formula	symmetry	method	average volume per atom [A^3/atom]
PbSnCuSe₃	P2₁/m	PET-OMat-S (machine-learned potential)	25.8